First-principles data

1. CHCCCH on the (10-15) surface of ruthenium: r2SCAN+rVV10//rev-vdW-DF2 (remark: the same calculation in rev-vdW-DF2 missed its lab check on binding energies) ΔG_ads (harmonic approximation, 200 °C, 10 Pa) -4.07 eV, ΔG_ads (harmonic approximation, 300 °C, 10 Pa) -3.78 eV, ΔG_ads (harmonic approximation, 400 °C, 10 Pa) -3.50 eV
2. Al(CH3)2Cp adsorbed on Al/Co-terminated CoAl(110): optB88-vdW//rev-vdW-DF2 (remark: the same calculation in rev-vdW-DF2 missed its lab check on binding energies; some starts fell apart, so it may be short-lived) ΔG_ads (harmonic approximation, 200 °C, 10 Pa) -0.03 eV, ΔG_ads (harmonic approximation, 300 °C, 10 Pa) 0.31 eV, ΔG_ads (harmonic approximation, 400 °C, 10 Pa) 0.64 eV
3. CH3CCH* on Si-terminated NiSi2(111): optB88-vdW//rev-vdW-DF2 (remark: the same calculation in rev-vdW-DF2 missed its lab check on binding energies) ΔG_ads (harmonic approximation, 200 °C, 10 Pa) -0.41 eV, ΔG_ads (harmonic approximation, 300 °C, 10 Pa) -0.14 eV, ΔG_ads (harmonic approximation, 400 °C, 10 Pa) 0.13 eV
4. Al(hfac)(CH3)2 adsorbed on Rh(211), hfac: hexafluoroacetylacetonate: optB88-vdW//rev-vdW-DF2 (remark: the same calculation in rev-vdW-DF2 missed its lab check on binding energies; some starts fell apart, so it may be short-lived) ΔG_ads (harmonic approximation, 200 °C, 10 Pa) -1.09 eV, ΔG_ads (harmonic approximation, 300 °C, 10 Pa) -0.77 eV, ΔG_ads (harmonic approximation, 400 °C, 10 Pa) -0.45 eV
5. HCN on the (111) surface of iridium: RPBE//rev-vdW-DF2 (remark: the same calculation in rev-vdW-DF2 missed its lab check on binding energies) ΔG_ads (harmonic approximation, 200 °C, 10 Pa) 0.58 eV, ΔG_ads (harmonic approximation, 300 °C, 10 Pa) 0.84 eV, ΔG_ads (harmonic approximation, 400 °C, 10 Pa) 1.09 eV
6. CH3I* on Si-terminated Mo3Si(110): optB88-vdW//rev-vdW-DF2 (remark: the same calculation in rev-vdW-DF2 missed its lab check on binding energies) ΔG_ads (harmonic approximation, 200 °C, 10 Pa) 0.35 eV, ΔG_ads (harmonic approximation, 300 °C, 10 Pa) 0.58 eV, ΔG_ads (harmonic approximation, 400 °C, 10 Pa) 0.80 eV
7. NiCp(NO) adsorbed on Ni/Si-terminated NiSi(010) (axes b < a < c): RPBE//rev-vdW-DF2 (remark: the same calculation in rev-vdW-DF2 missed its lab check on binding energies) ΔG_ads (harmonic approximation, 200 °C, 10 Pa) -0.01 eV, ΔG_ads (harmonic approximation, 300 °C, 10 Pa) 0.27 eV, ΔG_ads (harmonic approximation, 400 °C, 10 Pa) 0.54 eV
8. Al/Sc-terminated Al3Sc(111) with adsorbed C2H6: optB88-vdW//rev-vdW-DF2 (remark: the same calculation in rev-vdW-DF2 missed its lab check on binding energies) ΔG_ads (harmonic approximation, 200 °C, 10 Pa) 0.66 eV, ΔG_ads (harmonic approximation, 300 °C, 10 Pa) 0.86 eV, ΔG_ads (harmonic approximation, 400 °C, 10 Pa) 1.05 eV